DFT results

Formula	Symmetry	Theory	Result
AgBa₃Te₂O₉	P3̄m1, No. 164	r2SCAN	unscreened plasma energy of free electrons 2.63 eV; least unscreened plasma energy over polarisations 1.61 eV; lowest plasmon 1.32 eV; interband onset 2.02 eV; width of clear window above plasmon 0.70 eV; sunlight absorbed by an opaque piece 75 %
CrAsS	P2₁3, No. 198	r2SCAN	nearest neighbours (As–S) 2.29 Å; nearest neighbours (Cr–S) 2.46 Å
hexagonal neodymium trihydroxide	-	r2SCAN	electron mass (in the ab plane) 0.63 m_e; electron mass (along c) 0.56 m_e
ZnPt₄SrSb	R3̄, No. 148	r2SCAN	mean interband ε2 from 800 to 2500 nm 43
GaZn₃Ca₄	R3̄m, No. 166	r2SCAN	reflectance (450 nm) 60 %; reflectance (550 nm) 54 %; reflectance (633 nm) 55 %; reflectance (650 nm) 56 %
Mg8InGa2	P-1	r2SCAN	interband ε2 (3 eV) 5.0; interband ε2 (5 eV) 0.99
GaZnRh₂Sr₂	Ibam, No. 72	r2SCAN	quadrupole coupling size (Ga) 2.86 MHz; highest NQR line (Ga) 1.45 MHz
Cu₂BaAs₂	P4/mmm, No. 123	r2SCAN	states at the Fermi level 0.38 per eV per atom